First-principles data

Compound, Space group, Case, Theory, Remark, Result
trigonal V2N, "P-31m, #162", Zn diffusing interstitially, RPBE on r²SCAN geometries, not checked against measurements, migration energy in the (001) plane 1.33 eV; Em (3D) 2.46 eV; highest saddle-point energy along the Zn diffusion path relative to bulk Zn 6.48 eV
orthorhombic IrSi, "Pnma, #62", "Ga diffusing interstitially, cell setting with b < a < c", optB86b-vdW on r²SCAN geometries, not checked against measurements, "energy barrier for migration parallel to [010] 0.47 eV; migration energy in the (100) plane 1.07 eV; Em (3D) 1.38 eV; highest saddle-point energy along the Ga diffusion path relative to bulk Ga 2.43 eV; energy of the true interstitial relative to the lowest-energy configuration, in which it occupies a host site 0.35 eV; direct interstitial hopping barrier (no intermediate substitutional configuration) 1.30 eV"
"Σ3 (112)[1-10] symmetric tilt grain-boundary diffusion of the substitutional W–vacancy pair, vacancy on Al sites, in CsCl-type IrAl", -, -, DFT (PBEsol), not checked against measurements; may depend on the cell's width; a path might leave an antisite behind; not relaxed in its magnetic state, barrier height for diffusive migration along [11-1] 4.24 eV
cubic ZnS, -, "Li diffusing interstitially, path: the lowest for long-range travel, charge +1", DFT (PBEsol), not checked against measurements, "migration barrier Em 0.56 eV; volume of migration, defined as +∂Em/∂p 1.5 Å3; biaxial strain sensitivity of the activation energy for migration, (001) plane, tension positive -6 meV/%; minimum strain derivative of the migration barrier over orientations, uniaxial stress along [110] (tensile strain positive) -11 meV/%; maximum strain derivative of the migration barrier over orientations, uniaxial stress along [110] (tensile strain positive) 5 meV/%"
RhAl, Pm-3m, "Mn migration by the vacancy mechanism, on Rh's site, paired with a vacancy of Rh", RPBE on r²SCAN geometries, not checked against measurements; an upper bound; activation energies built on it missed their lab check, "Em (3D) 3.01 eV; peak energy of the highest impurity–vacancy exchange step, measured from the most strongly bound impurity–vacancy pair 2.62 eV"
diffusion of the interstitial C along the (113) twin boundary in C54 TiSi2, -, with a the shortest axis and c the longest, DFT (PBEsol), not checked against measurements, "barrier height for diffusive migration along [1-10] 1.69 eV; migration energy barrier for the in-plane direction perpendicular to [1-10] 1.88 eV; minimum migration barrier over directions, relative to the bulk value 0.75 eV; migration barrier in the easiest direction minus the bulk's, plus the segregation energy -1.08 eV"
hexagonal Ti3SiC2, "P63/mmc, #194", Ge diffusing interstitially, PBEsol on r²SCAN geometries, not checked against measurements, migration energy in the (001) plane 0.56 eV; upper bound on the 3D migration barrier 9.59 eV; highest saddle-point energy along the Ge diffusion path relative to bulk Ge 1.46 eV
hexagonal ZrB2, "P6/mmm, #191", "Be diffusion by exchange with a vacancy, replacing zirconium, with a zirconium-site vacancy as its partner", DFT (r2SCAN), not checked against measurements; an upper bound; activation energies built on it missed their lab check, "migration energy in the (001) plane 4.45 eV; peak energy of the highest impurity–vacancy exchange step, measured from the most strongly bound impurity–vacancy pair 0.64 eV"
orthorhombic ZrSi2, "Cmcm, #63", "Fe diffusion by exchange with a vacancy, substitutional on the Zr site, bound to V_Zr, lattice parameters c < a < b", optB86b-vdW on r²SCAN geometries, not checked against measurements; activation energies built on it missed their lab check, "energy barrier for migration parallel to [100] 3.45 eV; upper bound on Em for in-plane migration in (010) 3.56 eV; upper bound on the 3D migration barrier 5.01 eV; peak energy of the highest impurity–vacancy exchange step, measured from the most strongly bound impurity–vacancy pair 2.42 eV"
orthorhombic MoN, "Pnma, #62", "Os diffusion by exchange with a vacancy, replacing molybdenum, paired with a molybdenum vacancy, with b < c < a", DFT (r2SCAN), "not checked against measurements; the perfect host can distort, which makes this less sure; activation energies built on it missed their lab check", "energy barrier for migration parallel to [100] 2.85 eV; upper bound on the 3D migration barrier 2.86 eV; peak energy of the highest impurity–vacancy exchange step, measured from the most strongly bound impurity–vacancy pair 1.72 eV"
hexagonal MoP, "P-6m2, #187", "Hf diffusion by exchange with a vacancy, replacing molybdenum, with a molybdenum-site vacancy as its partner", RPBE on r²SCAN geometries, not checked against measurements; a structure wasn't relaxed in its final electronic state; a saddle isn't fully relaxed; activation energies built on it missed their lab check, "migration energy in the (001) plane 3.85 eV; upper bound on the 3D migration barrier 5.10 eV; peak energy of the highest impurity–vacancy exchange step, measured from the most strongly bound impurity–vacancy pair 2.96 eV"
cubic W, "Im-3m, #229", "Cd diffusion by exchange with a vacancy, replacing tungsten, with a tungsten-site vacancy as its partner", DFT (r2SCAN), not checked against measurements, "Em (3D) 2.09 eV; peak energy of the highest impurity–vacancy exchange step, measured from the most strongly bound impurity–vacancy pair 0.56 eV; vacancy–solute binding energy, positive for attraction 0.70 eV"
cubic Mo, "Im-3m, #229", "Ir diffusion by exchange with a vacancy, replacing molybdenum, with a molybdenum-site vacancy as its partner", RPBE on r²SCAN geometries, not checked against measurements, "Em (3D) 1.13 eV; peak energy of the highest impurity–vacancy exchange step, measured from the most strongly bound impurity–vacancy pair 0.94 eV; vacancy–solute binding energy, positive for attraction 0.54 eV"
rhombohedral LaAlO3, -, "Co diffusing interstitially, path: the lowest for long-range travel, charge 0", DFT (r2SCAN), not checked against measurements, migration barrier Em 1.46 eV
diffusion of the pair of substitutional C and a vacancy on Si sites along the coincidence interface of tetragonal WSi2(110) with Ti-terminated TiN(111), -, "matched at 4:9 surface cells, rotated by 0.2°, TiN strained by 1.2% and 0.4%", DFT (r2SCAN), this method missed its lab check; an idealized interface, "barrier height for diffusive migration along [-111] 2.02 eV; migration energy barrier for the in-plane direction perpendicular to [-111] 2.02 eV; minimum migration barrier over directions, relative to the bulk value 0.29 eV; migration barrier in the easiest direction minus the bulk's, plus the segregation energy -1.01 eV"
W2N, I41/amd, Pd migration by the interstitial mechanism, PBEsol on r²SCAN geometries, "not checked against measurements; the host's order may not be its lowest; a lower, disordered structure isn't counted", migration energy in the (001) plane 2.53 eV; Em (3D) 2.70 eV; highest saddle-point energy along the Pd diffusion path relative to bulk Pd 7.77 eV
cubic RuSi, "Pm-3m, #221", "Zn diffusion by exchange with a vacancy, replacing ruthenium, with a ruthenium-site vacancy as its partner", optB86b-vdW on r²SCAN geometries, not checked against measurements; an upper bound; activation energies built on it missed their lab check, "Em (3D) 3.49 eV; peak energy of the highest impurity–vacancy exchange step, measured from the most strongly bound impurity–vacancy pair 1.09 eV"
NbN, P-6m2, Ge migration by the interstitial mechanism, DFT (r2SCAN), not checked against measurements, "migration energy in the (001) plane 2.67 eV; upper bound on the 3D migration barrier 3.67 eV; highest saddle-point energy along the Ge diffusion path relative to bulk Ge 12.33 eV; energy of the true interstitial relative to the lowest-energy configuration, in which it occupies a host site 1.78 eV; direct interstitial hopping barrier (no intermediate substitutional configuration) 1.77 eV"
diffusion of the interstitial B in bulk fluorite CoSi2, -, -, DFT (r2SCAN), "not checked against measurements; the defect's lowest form includes an antisite, and might come apart; a path might leave an antisite behind; some host atoms leave their sites in the lowest form", migration activation energy 2.42 eV
RhSi, Pnma, "V migration by the interstitial mechanism, axes b < a < c", RPBE on r²SCAN geometries, not checked against measurements, energy barrier for migration parallel to [010] 0.74 eV; migration energy in the (100) plane 0.78 eV; Em (3D) 1.05 eV; highest saddle-point energy along the V diffusion path relative to bulk V 3.63 eV
diffusion of the pair of substitutional P and a vacancy on Ni sites along the (011) twin boundary in MnP-type NiSi, -, -, DFT (r2SCAN), not checked against measurements; a path might leave an antisite behind, barrier height for diffusive migration along [100] 2.27 eV; barrier height for diffusive migration along [01-1] 2.11 eV
cubic TiC, "Fm-3m, #225", In diffusing interstitially, optB86b-vdW on r²SCAN geometries, not checked against measurements, "Em (3D) 4.62 eV; highest saddle-point energy along the In diffusion path relative to bulk In 13.54 eV; energy of the true interstitial relative to the lowest-energy configuration, in which it occupies a host site 3.57 eV; direct interstitial hopping barrier (no intermediate substitutional configuration) 1.13 eV"
tetragonal HfSiO4, "I41/amd, #141", "Be diffusing interstitially, path: the lowest for long-range travel along one line, charge +2", hybrid DFT (HSE06), not checked against measurements, "migration barrier Em 0.36 eV; volume of migration, defined as +∂Em/∂p 0.6 Å3; biaxial strain sensitivity of the activation energy for migration, (001) plane, tension positive -30 meV/%; minimum strain derivative of the migration barrier over orientations, uniaxial stress along [100] (tensile strain positive) -19 meV/%; maximum strain derivative of the migration barrier over orientations, uniaxial stress along [100] (tensile strain positive) -10 meV/%"
diffusion of the interstitial N along the coincidence interface of NiAl(110) with two sheets of graphene, -, "near-coincidence match of 9:20 surface cells, in-plane rotation 30°, misfit accommodated by straining graphene 0.8% and -1.2%", r²SCAN+rVV10, the same calculation in r2SCAN missed its lab check; an idealized interface, "barrier height for diffusive migration along [001] 1.48 eV; barrier height for diffusive migration along [1-10] 1.47 eV; minimum migration barrier over directions, relative to the bulk value 0.92 eV; migration barrier in the easiest direction minus the bulk's, plus the segregation energy -0.91 eV"